Simulation summary

A neutral O vacancy (site 4 of 4) in MgCdZn2O4 (Pm) (32-atom cell) was studied in PBE+D4, where its calculated maximum bandgap in the neighbourhood of the Fermi energy equals 1.643 eV and its calculated highest occupied to lowest unoccupied eigenvalue gap equals 1.643 eV.

Within DFT-PBE, the (110) surface of zinc-blende ZnSe (F-43m) (16.2 Å film) is found to have a ⟨d_NN⟩ of 2.450 angstrom, a separation of the film's two opposite outermost atomic planes of 14.53 angstrom and a shortest interatomic distance of 2.413 angstrom.

Within DFT (LDA), the (11-20) facet of trigonal ordered Hg0.25Mg0.75S0.5Se0.5 (P3m1) (10.4-Å-thick slab) is found to have an E_vac − E_CBM of 4.39 eV.

Within DFT-PBEsol, orthorhombic ordered W0.5Mo0.5 (Ama2) is found to have a DOS within ~0.4 eV of E_F of 0.531 states/eV per atom.

Within optB88-vdW, a neutral Mo vacancy (V(Mo)) in trigonal MoTaS3Se (P3m1) (24-atom supercell, referenced to the pure elements) (remark: doubtful: it includes the strain energy of another functional's geometry) is found to have a formation energy E_f of 6.39 eV.

A sheet of Ge5SiAsP5 (Cm) (2 layers) was studied in PBEsol+D3(BJ) (remark: doubtful), where its ionization energy equals 5.08 eV.

A neutral Ag-on-Au antisite (Ag(Au)) in tetragonal Ag6AuPd (P4/mmm) (32-atom supercell, referenced to the pure elements) was studied in PET-MAD-S 1.6 (machine-learned potential), where its formation energy E_f equals 0.17 eV.

Within DFT-r2SCAN, an In-for-Mg substitution (In(Mg)) in C15b Laves phase SnCu4Mg (on 1 of 4 sublattice sites) is found to have a substitutional energy of 0.85 eV.

Within PET-OMAD-S (machine-learned potential), orthorhombic Cu3AgPt2 (Amm2) is found to have a volume of 13.5 Å³/atom.

Within PW91, trigonal VTiHfN3 (P-3m1) is found to have a DOS within ~0.4 eV of E_F of 0.544 states/eV per atom.

Within DFT-r2SCAN, orthorhombic Zn2NiPt (Pmmm) (remark: doubtful: it includes the strain energy of another functional's geometry) is found to have a formation energy from the elements of -0.43 eV per atom.

Within DFT-PBEsol, Cr substituting for W (site 1 of 2) in WSiC2 (P3m1) (1 in 8) is found to have a substitutional energy of -0.13 eV.